Computed values

Formula  Space group  Case  Theory  Result
trigonal BeZn2S3 (11-20)  P3m1  thickness t = 5.5 Å  PET-MAD-S 1.6 (machine-learned potential)  surface energy σ 0.55 J/m2
monoclinic Pb3S2Se  C2/m  -  PET-MAD-S 1.6 (machine-learned potential)  atomic volume 27.7 Å3/atom
NaCl-type CsI (001)  -  thickness t = 7.6 Å  DFT (PBEsol)  mean distance to the closest neighbouring atom 3.758 angstrom; slab thickness between the outermost nuclei 3.799 angstrom; minimum nearest-neighbour distance 3.758 angstrom
hexagonal MoN  P63/mmc  W(Mo) defect (site 1 of 2), 6.25% W-doped  r2SCAN+SOC  DOS near E_F (about ±0.4 eV) 0.397 states/eV per atom
Li2Zn2AsP  P-4m2  -  PET-OMAD-S+D3(BJ) (machine-learned potential)  atomic volume 15.3 Å3/atom
triclinic BaFe2P2O8 (100)  P-1  thickness t = 4.0 Å  vdW-DF-C09  E_vac − E_CBM 4.08 eV
low quartz (SiO2)  -  N(O) defect, 1 out of 18  r2SCAN meta-GGA  net spin magnetization integrated over the cell 1 μB
2H-SiC  P63mc  (10-10) surface, 8.0 Å film, hydrogen-capped  DFT-LDA  slab thickness between the outermost non-H nuclei 6.131 angstrom; smallest separation between two non-hydrogen atoms 1.859 angstrom
ZnSiN2  R3m  (11-20) surface, 9.3 Å film  PBE+D3  E_vac − E_CBM 4.27 eV
Fe3Si  Fm-3m  (110) surface, 5.9 Å film  DFT (PBE)  largest atomic spin magnetic moment 2.643 μB
monoclinic ordered Ba0.25Sr1.75ZnS3  Pm  -  DFT (PBE)  hole effective mass m_h* harmonically averaged over directions 0.714 m_e; ΔH_mix relative to Sr2ZnS3 (Pnma) and Ba2ZnS3 (Pnma) 1.073 meV/atom
tetragonal Pb4SnSe5 (100)  I4/mmm  thickness t = 4.3 Å  DFT (PBEsol)  ionization potential 4.67 eV